Q: What does optB88-vdW give for CaGa3Al (I4mm)?
A: The average DOS within approximately ±0.4 eV of the Fermi level is 0.252 states/eV per atom.

Task: estimate the rVV10 result for a (100)-oriented CaRh2Si2 surface (I4/mmm) (8.1 Å thick film).
Answer: average DOS within approximately ±0.2 eV of the Fermi level 0.451 states/eV per atom

Q: What does DFT-r2SCAN give for the point defect Pb_{Al} (next to 1 Al and 11 Cu) in Cu8Al3 (C2/m) (11.1% Pb-doped)?
A: The average DOS within approximately ±0.4 eV of the Fermi level is 0.252 states/eV per atom.

Task: estimate the DFT-PBEsol result for the neutral point defect Va_{K} in K4Ta3BiO12 (Im-3m) (simulation box of 40 atoms).
Answer: calculated widest DOS gap near the Fermi level E_F 0.792 eV and calculated E_gap (HOMO-LUMO) 0.000 eV

Q: What does GW (G₀W₀@r2SCAN) give for ordered Cd0.625Hg0.25Zn0.125S (P1)?
A: The calculated widest DOS gap near the Fermi level E_F is 1.463 eV and the calculated E_gap (HOMO-LUMO) is 1.463 eV.

Task: estimate the PET-OMAD-S (machine-learned potential) result for ordered Sr0.5Ca0.5Mg2Al2N4 (P1).
Answer: V/N 12 A^3/atom

Q: What does DFT-r2SCAN give for AuCuNi3Sn2 (Cm)?
A: The shortest interatomic distance is 2.356 Å.

Q: What does DFT-r2SCAN give for a (100)-oriented WFePt2 surface (I4/mmm) (3.8 Å thick film)?
A: The average DOS within approximately ±0.2 eV of the Fermi level is 0.589 states/eV per atom, the spin polarisation near the Fermi level is -7.00 % and the largest local spin magnetic moment μ_spin is 3.077 Bohr magnetons.

Task: estimate the r2SCAN+rVV10 result for a (110)-oriented Nb5WMn4 surface (P4/mmm) (4.3 Å thick film) (remark: doubtful: it includes the strain energy of another functional's geometry).
Answer: surface energy γ 3.0 J m⁻²

Task: estimate the DFT (LDA) result for the neutral point defect Va_{Ca} in Ca3Pd4Al4 (I-42m) (33 atoms per supercell, pure elements as reference) (remark: doubtful: it includes the strain energy of another functional's geometry).
Answer: ΔE_f 3.1 eV

Q: What does MACE-MPA-0+D3(BJ) (machine-learned potential) give for the (010) surface of K2HgTe2 (C2/m) (3.5 Å film)?
A: The surface energy γ is 0.2 J m⁻².

Task: estimate the DFT-r2SCAN result for the neutral point defect S_{Sn} (site 1 of 3) in TiSn3NbS10 (P3m1) (simulation box of 45 atoms).
Answer: average DOS within approximately ±0.4 eV of the Fermi level 0.218 states/eV per atom

Task: estimate the r2SCAN+rVV10 result for the neutral point defect In_{Zr} (14-fold site) in Zr6MnIn2 (P-62m) (simulation box of 27 atoms).
Answer: average DOS within approximately ±0.4 eV of the Fermi level 0.979 states/eV per atom

Q: What does DFT-PBEsol give for a (100)-oriented Ca2Pd2Ag surface (Immm) (6.7 Å thick film)?
A: The electron work function is 3.6 eV.

Task: estimate the HISS result for a (100)-oriented SmRh2Ge2 surface (I4/mmm) (4.1 Å thick film).
Answer: average DOS within approximately ±0.2 eV of the Fermi level 0.460 states/eV per atom, spin polarisation near the Fermi level 7.83 % and largest local spin magnetic moment μ_spin 5.879 Bohr magnetons

Task: estimate the optPBE-vdW result for a neutral H interstitial in Y6SnP2S3 (P-1) (36-atom cell).
Answer: average DOS within approximately ±0.4 eV of the Fermi level 0.315 states/eV per atom